At the r2SCAN meta-GGA level, RhNdGe2 (space group Cmcm) shows a G of 38.8 GPa, a modulus of elasticity of 104 GPa, a Poisson ratio (ν) of 0.35, a ρ of 8.15 g/cm3, a bulk modulus (K) of 111 GPa and a universal elastic anisotropy index of 0.36.
At the r2SCAN meta-GGA level, Cr2NdSi2 (space group I4/mmm) shows a G of 70.9 GPa, a modulus of elasticity of 171 GPa, a Poisson ratio (ν) of 0.21, a ρ of 5.63 g/cm3, a bulk modulus (K) of 96.6 GPa and a universal elastic anisotropy index of 0.34.
At the r2SCAN+rVV10 level, SnLa5Te4 (space group I4/m) shows a G of 29.3 GPa, a modulus of elasticity of 75.3 GPa, a Poisson ratio (ν) of 0.28, a ρ of 6.43 g/cm3, a bulk modulus (K) of 57.9 GPa and a universal elastic anisotropy index of 3.0.
According to r2SCAN meta-GGA, Ru4CoSc5 (space group P4/mmm) has a G of 59.1 GPa, a modulus of elasticity of 155 GPa, a Poisson ratio (ν) of 0.31, a ρ of 7.08 g/cm3, a bulk modulus (K) of 139 GPa and a universal elastic anisotropy index of 0.48.
According to r2SCAN+U, UB4O8 (space group C2/c) has a G of 120 GPa, a modulus of elasticity of 292 GPa, a Poisson ratio (ν) of 0.21, a ρ of 6.11 g/cm3, a bulk modulus (K) of 167 GPa and a universal elastic anisotropy index of 0.20.
According to r2SCAN meta-GGA, Y2Pd3AgSi4 (space group P-4m2) has a G of 48.5 GPa, a modulus of elasticity of 130 GPa, a Poisson ratio (ν) of 0.34, a ρ of 6.84 g/cm3, a bulk modulus (K) of 134 GPa and a universal elastic anisotropy index of 0.15.
At the r2SCAN meta-GGA level, MgYb2Si2 (space group P4/mbm) shows a G of 51.7 GPa, a modulus of elasticity of 121 GPa, a Poisson ratio (ν) of 0.18, a ρ of 6.52 g/cm3, a bulk modulus (K) of 62.3 GPa and a universal elastic anisotropy index of 0.63.
According to r2SCAN+rVV10, SnSr2Te3 (space group Immm) has a G of 22.8 GPa, a modulus of elasticity of 57.4 GPa, a Poisson ratio (ν) of 0.26, a ρ of 5.27 g/cm3, a bulk modulus (K) of 39.3 GPa and a universal elastic anisotropy index of 1.9.
At the r2SCAN+U level, Zn2Ta2VO8 (space group C2/c) shows a G of 54.1 GPa, a modulus of elasticity of 145 GPa, a Poisson ratio (ν) of 0.34, a ρ of 7.55 g/cm3, a bulk modulus (K) of 146 GPa and a universal elastic anisotropy index of 0.63.
At the r2SCAN meta-GGA level, NdMgNi4H7 (space group F-43m) shows a G of 34.1 GPa, a modulus of elasticity of 93.3 GPa, a Poisson ratio (ν) of 0.37, a ρ of 6.13 g/cm3, a bulk modulus (K) of 117 GPa and a universal elastic anisotropy index of 0.00.
At the r2SCAN meta-GGA level, PtRhV2 (space group P4/mmm) shows a G of 118 GPa, a modulus of elasticity of 300 GPa, a Poisson ratio (ν) of 0.28, a ρ of 12 g/cm3, a bulk modulus (K) of 223 GPa and a universal elastic anisotropy index of 1.1.
At the r2SCAN meta-GGA level, Cu2ScLaGe2 (space group P-3m1) shows a G of 60.1 GPa, a modulus of elasticity of 149 GPa, a Poisson ratio (ν) of 0.24, a ρ of 6.66 g/cm3, a bulk modulus (K) of 94.5 GPa and a universal elastic anisotropy index of 0.49.
According to r2SCAN meta-GGA, Ga3Ni4Sr2Si (space group P-4m2) has a G of 29.1 GPa, a modulus of elasticity of 78.4 GPa, a Poisson ratio (ν) of 0.35, a ρ of 6.22 g/cm3, a bulk modulus (K) of 85.3 GPa and a universal elastic anisotropy index of 1.7.
According to r2SCAN meta-GGA, Pd5CrTe (space group P4/mmm) has a G of 46.7 GPa, a modulus of elasticity of 126 GPa, a Poisson ratio (ν) of 0.35, a ρ of 10 g/cm3, a bulk modulus (K) of 142 GPa and a universal elastic anisotropy index of 0.76.
At the r2SCAN meta-GGA level, NdMg12 (space group I4/mmm) shows a G of 31.6 GPa, a modulus of elasticity of 75.3 GPa, a Poisson ratio (ν) of 0.19, a ρ of 2.33 g/cm3, a bulk modulus (K) of 40.8 GPa and a universal elastic anisotropy index of 0.16.
At the r2SCAN+rVV10 level, SnRb3Br6 (space group R-3) shows a G of 4.9 GPa, a modulus of elasticity of 12.3 GPa, a Poisson ratio (ν) of 0.25, a ρ of 3.71 g/cm3, a bulk modulus (K) of 6.4 GPa and a universal elastic anisotropy index of 1.9.
At the r2SCAN meta-GGA level, Ni3Zr2Si5 (space group Ibam) shows a G of 61.7 GPa, a modulus of elasticity of 166 GPa, a Poisson ratio (ν) of 0.34, a ρ of 6.01 g/cm3, a bulk modulus (K) of 175 GPa and a universal elastic anisotropy index of 0.90.
At the r2SCAN meta-GGA level, Nb4TaZr (space group C2/m) shows a G of 24.7 GPa, a modulus of elasticity of 70.3 GPa, a Poisson ratio (ν) of 0.42, a ρ of 9.50 g/cm3, a bulk modulus (K) of 155 GPa and a universal elastic anisotropy index of 2.7.
According to r2SCAN+rVV10, In5ZnSe8 (space group F-43m) has a G of 15.2 GPa, a modulus of elasticity of 42.0 GPa, a Poisson ratio (ν) of 0.38, a ρ of 5.84 g/cm3, a bulk modulus (K) of 60.8 GPa and a universal elastic anisotropy index of 2.0.
At the r2SCAN meta-GGA level, ScGa3N4 (space group Cm) shows a G of 79.8 GPa, a modulus of elasticity of 208 GPa, a Poisson ratio (ν) of 0.30, a ρ of 5.31 g/cm3, a bulk modulus (K) of 178 GPa and a universal elastic anisotropy index of 0.08.
According to r2SCAN meta-GGA, InMn4GeC2 (space group P-6m2) has a G of 91.0 GPa, a modulus of elasticity of 224 GPa, a Poisson ratio (ν) of 0.23, a ρ of 7.38 g/cm3, a bulk modulus (K) of 138 GPa and a universal elastic anisotropy index of 0.03.
At the r2SCAN meta-GGA level, Ba2Zn3GaAl4 (space group P-4m2) shows a G of 36.7 GPa, a modulus of elasticity of 89.7 GPa, a Poisson ratio (ν) of 0.22, a ρ of 4.80 g/cm3, a bulk modulus (K) of 53.9 GPa and a universal elastic anisotropy index of 0.33.
In experiments on BiNbO4 (phase not stated), the density is 7.297 g/cm³ (from XRD lattice parameters). At the r2SCAN meta-GGA level, bismuth orthoniobate (BiNbO4) (space group C2/c) shows a G of 65.6 GPa, a modulus of elasticity of 164 GPa, a Poisson ratio (ν) of 0.25, a ρ of 7.26 g/cm3, a bulk modulus (K) of 109 GPa and a universal elastic anisotropy index of 1.3.
According to r2SCAN meta-GGA, Mn3V2Hf (space group P4/mmm) has a G of 68.1 GPa, a modulus of elasticity of 162 GPa, a Poisson ratio (ν) of 0.19, a ρ of 8.21 g/cm3, a bulk modulus (K) of 87.0 GPa and a universal elastic anisotropy index of 0.04.
According to r2SCAN meta-GGA, scandium(II) oxide (ScO) (space group Pmmn) has a G of 59.1 GPa, a modulus of elasticity of 155 GPa, a Poisson ratio (ν) of 0.31, a ρ of 3.52 g/cm3, a bulk modulus (K) of 135 GPa and a universal elastic anisotropy index of 0.37.
At the r2SCAN meta-GGA level, Rb2Sb4O11 (space group C2/m) shows a G of 42.7 GPa, a modulus of elasticity of 109 GPa, a Poisson ratio (ν) of 0.28, a ρ of 5.15 g/cm3, a bulk modulus (K) of 79.2 GPa and a universal elastic anisotropy index of 0.82.
According to r2SCAN meta-GGA, Cs2U3O14Te2 (space group P-1) has a G of 15.9 GPa, a modulus of elasticity of 39.2 GPa, a Poisson ratio (ν) of 0.23, a ρ of 5.84 g/cm3, a bulk modulus (K) of 17.4 GPa and a universal elastic anisotropy index of 5.2.
According to r2SCAN meta-GGA, TiFeGe2 (space group Pbam) has a G of 78.8 GPa, a modulus of elasticity of 198 GPa, a Poisson ratio (ν) of 0.25, a ρ of 7.18 g/cm3, a bulk modulus (K) of 133 GPa and a universal elastic anisotropy index of 0.03.
According to r2SCAN meta-GGA, IrSi3P3 (space group P21) has a G of 99.9 GPa, a modulus of elasticity of 244 GPa, a Poisson ratio (ν) of 0.22, a ρ of 5.26 g/cm3, a bulk modulus (K) of 144 GPa and a universal elastic anisotropy index of 0.30.
At the r2SCAN meta-GGA level, PtNi6Ca3C2 (space group R-3m) shows a G of 56.2 GPa, a modulus of elasticity of 147 GPa, a Poisson ratio (ν) of 0.31, a ρ of 7.14 g/cm3, a bulk modulus (K) of 128 GPa and a universal elastic anisotropy index of 0.40.
According to r2SCAN meta-GGA, NiCoW2P4 (space group P-3m1) has a G of 133 GPa, a modulus of elasticity of 332 GPa, a Poisson ratio (ν) of 0.25, a ρ of 9.56 g/cm3, a bulk modulus (K) of 217 GPa and a universal elastic anisotropy index of 0.16.
At the r2SCAN meta-GGA level, Sc6GeSb2Se3 (space group C2/m) shows a G of 48.6 GPa, a modulus of elasticity of 120 GPa, a Poisson ratio (ν) of 0.24, a ρ of 5.11 g/cm3, a bulk modulus (K) of 76.0 GPa and a universal elastic anisotropy index of 0.41.